{"formula": "cubic Si (silicon)", "sg": "#227", "case": "under a constant hydrostatic pressure of 8 GPa, in tension along [100], other stresses relaxed, stress and strain counted from the hydrostatic state", "xc": "DFT-PBEsol", "remark": "not checked against measurements; in r2SCAN an instability sets in before the peak", "ideal tensile strength σ_ideal at the first Cauchy stress maximum [GPa]": 27.0, "ε_eng at peak tensile stress [%]": 21}
{"formula": "alpha-quartz SiO2", "sg": "P3221", "case": "F on O's site next to Ge on Si's site, charge 0, spin 1/2, about C1 symmetry, nucleus: O with 2 Si at 1.62 Å, 3.24 Å from the atom with the most spin", "xc": "DD-PBE0 on HSE06 geometries", "isotropic part of the ¹⁷O hyperfine tensor [MHz]": -10.7, "anisotropic part b of the ¹⁷O hyperfine interaction (A∥ = a_iso + 2b) [MHz]": -1.99, "CQ(¹⁷O) [MHz]": -5.49, "∫(ρ↑ − ρ↓) dV over the atom's Voronoi cell [electrons]": 0.024}
{"formula": "a-InGaZnO4", "case": "O atom (bonded to 2 In and 1 Ga; to 2 In, 1 Ga and 1 Zn without the defect; 2.83 Å from the defect) at an O vacancy (charge 0; the missing O was bonded to 1 In, 1 Ga and 2 Zn; nearest metals In at 1.7 Å, Ga at 1.7 Å, Zn at 2.4 Å, Zn at 2.8 Å and In at 3.6 Å)", "xc": "LAK on r2SCAN geometries", "remark": "such values missed their lab check; a learned potential made the glass; the sign means little, as η is near 1", "C_Q (e²qQ/h) of ¹⁷O [MHz]": 3.43}
{"formula": "ZnO (zinc oxide)", "case": "Au at the Zn position, charge 0, spin 1/2, about Cs symmetry, nucleus: Zn with 4 O at 1.95 to 2.02 Å, 2.97 Å from the atom with the most spin, mean of 2 alike", "xc": "DD-PBE0 on HSE06 geometries", "⁶⁷Zn quadrupolar coupling constant CQ [MHz]": 9.95, "∫(ρ↑ − ρ↓) dV over the atom's Voronoi cell [electrons]": 0.007}
{"formula": "Si• with Ge, O and Si back bonds near the interface of HfO2/SiO2 on Si0.75Ge0.25(001) coherently strained to Si", "case": "0.6 Å into the Si0.75Ge0.25 from interface 1, the upper (001) face of Si0.75Ge0.25 against SiO2, total charge 0, reaction: Si-H → bare Si + H on a nearby anion", "xc": "RPBE + transition-state theory with a kT/h prefactor", "remark": "one path at one site in one model; the products have a lower arrangement; the same calculation in HSE06 missed its lab check", "log10(k_rev/s⁻¹) with zero-point energy correction at 125 °C": 10.4, "log10(k_rev/s⁻¹) with zero-point energy correction at 400 °C": 11.6}
{"formula": "a single W adatom on one layer of pseudomorphic Mo on W(110)", "xc": "r2SCAN+rVV10", "remark": "not checked against measurements; the added element's arrangement is assumed", "activation energy for adatom hopping along the easiest direction [eV]": 0.750}
{"formula": "hexagonal AlTi2C", "sg": "#194", "case": "diffusion of interstitial Cu", "xc": "DFT-r2SCAN", "magnetic moment of Cu at the transition state [Bohr magnetons]": 0.0, "relaxation volume at the saddle point [Å³]": 9.0, "shortest Cu–Al separation in the transition-state geometry [Å]": 2.21, "shortest Cu–Ti separation in the transition-state geometry [Å]": 2.54}
{"formula": "one fluorine atom per cell adsorbed on Si-terminated fluorite CoSi2(100)", "case": "113 Å² surface cell", "xc": "DFT-r2SCAN", "remark": "the bare face reconstructs in this cell", "average Si–F bond length between deposited atoms and the substrate [Å]": 1.62}
{"formula": "2H-WSe2", "sg": "P63/mmc", "case": "Cl on Se's site next to N on Se's site, 2H polytype, at the measured lattice, charge 0, atom: Cl with 3 W at 2.54 to 2.55 Å, 1 N at 2.76 Å and 6 Se at 3.27 to 3.28 Å, part of the defect", "xc": "r2SCAN ΔSCF", "remark": "such values missed their lab check, which had only other elements", "Cl 2p core-level shift with respect to Cl_Se in the +1 charge state [eV]": -1.07, "initial-state component of the Cl 2p XPS chemical shift, referenced to chlorine substituting for selenium in the +1 charge state [eV]": -0.99, "final-state screening term in ΔEB(Cl 2p) relative to Cl_Se(q = +1) [eV]": -0.08}
{"formula": "a-In–Ga–Zn–O with cation ratio In:Ga:Zn = 3:1:1", "case": "O atom (bonded to 2 In and 1 Ga at 1.90 to 2.10 Å), defect-free, quenched sample 4", "xc": "r2SCAN with semicore states", "remark": "such values missed their lab check; a learned potential made the glass", "C_Q (e²qQ/h) of ¹⁷O [MHz]": 4.38}
{"formula": "ferroelectric orthorhombic hafnia", "case": "Hf-site vacancy, charge -3, spin 1/2, about C1 symmetry", "xc": "PBEsol on HSE06 geometries", "remark": "this charge is never the stable one; the electron may be partly the host's own", "spin population summed over all Hf atoms [electrons]": -0.01, "spin population summed over all O atoms [electrons]": 1.01}
{"formula": "neutral Mg atom interacting with a neutral Ca atom in vacuum", "case": "lowest electronic state found, relative to the separate atoms", "xc": "scalar-relativistic CCSD(T)", "remark": "not checked against measurements", "interaction energy at a separation of 0.4 Å [eV]": 1122.0, "interaction energy at a separation of 0.45 Å [eV]": 812.7, "interaction energy at a separation of 0.5 Å [eV]": 597.4, "interaction energy at a separation of 0.6 Å [eV]": 345.1, "interaction energy at a separation of 0.7 Å [eV]": 217.4, "interaction energy at a separation of 0.8 Å [eV]": 147.5}